Computed values

Formula; Case; Method; Remark; Surface energy (mean of both faces) [J/m²]; ΔE vs. bulk monoclinic (P21/c) [meV per cation]; Absolute vacuum-level difference between the two surfaces [eV]
unsupported 12-cation-layer Hf0.5Zr0.5O2 (010) slab cleaved from the monoclinic P21/c phase; alternately stacked hafnium and zirconium planes, uncoated; r²SCAN+rVV10; not checked against measurements; 1.71; 236.3; 0.08
unsupported 6-cation-layer HfO2 (100) slab cleaved from the monoclinic P21/c phase; nothing adsorbed on either face; PBEsol on r²SCAN+rVV10 geometries; not checked against measurements; 1.81; 513.6; 0.00